Computed values

crystal & symmetry & case & method & remark & result \\
\hline
monoclinic HfO$_2$ & - & substitutional mercury on the hafnium site ($\mathrm{Hg_{Hf}}$), total magnetic moment 0 μB for q = +2 and 1 μB for q = +1 & HISS & the host also self-traps holes; such barriers missed their lab check, and real ones can be far lower & classical capture barrier from the configuration-coordinate curves (hole capture at charge +1) 0.00 eV; Marcus capture barrier (hole capture at charge +1) 0.00 eV \\
beta-Si$_3$N$_4$ & P6$_3$/m & substitutional bismuth on the silicon site ($\mathrm{Bi_{Si}}$), total magnetic moment 1 μB for q = -2 and 0 μB for q = -3 & HISS & it has rearranged away from the named sites; one vibration describes it poorly; such barriers missed their lab check, and real ones can be far lower & classical capture barrier from the configuration-coordinate curves (electron capture at charge -2) 0.01 eV; Marcus capture barrier (electron capture at charge -2) 0.03 eV \\